{"formula": "trigonal InAu₃Sc₂", "sg": "P-3m1", "xc": "DFT (r2SCAN)", "density of states within about 0.4 eV of the Fermi level [states/eV per atom]": 0.479}
{"formula": "monoclinic CuRaB₂O₅", "sg": "C2", "case": "Au_{Cu} center, 1-in-6 replacement", "xc": "GAM", "remark": "doubtful: the moment doesn't fit the electron count, so bands are partly filled on this k-mesh", "net spin moment of the cell [μB]": 4.933, "largest spin moment on one atom [μB]": 0.546}